First-principles data

formula & symmetry & functional & result \\
\hline
Rb$_{4}$Re$_{6}$S$_{13}$ & C2/c & HSE06 & theoretical minimum direct band gap 2.28 eV; theoretical band gap including spin-orbit coupling 2.12 eV; theoretical minimum direct band gap with spin-orbit coupling 2.21 eV \\
KH$_{2}$SeI & Pmma & HSE06 & theoretical minimum direct band gap 4.68 eV; theoretical band gap including spin-orbit coupling 4.44 eV; theoretical minimum direct band gap with spin-orbit coupling 4.44 eV \\
V$_{2}$MoSiO$_{6}$ & P1 & r²SCAN+U & theoretical minimum direct band gap 0.74 eV \\
Li2Sc2USe6 & C2/m, no. 12 & r²SCAN & theoretical minimum direct band gap 0.81 eV; theoretical band gap including spin-orbit coupling 0.71 eV \\